Calculations on Hg2Cd3Te5 (R3m, rhombohedral) ((11-20) plane strained biaxially by +2%, remaining dimensions unchanged) with SOGGA yield an elastic strain energy of 7.205 meV per atom and an average in-plane stress (σ_xx + σ_yy)/2 (tensile > 0) of 1.761 GPa. With DFT-PBEsol, we obtain for TlGeTe3 (P21/m, monoclinic) a volume of 29.3 Å^3/atom. With GW (G0W0 from PBEsol), we obtain for Mg2Ti2Ir2InAl (P-4m2, tetragonal) (-1% isotropic strain within the (001) plane) a theoretical band gap E_g of 1.01 eV. With SevenNet-0+D3(BJ) (machine-learned potential), we obtain for BiAlO3 (R3m) a formation energy per atom of -2.22 eV per atom.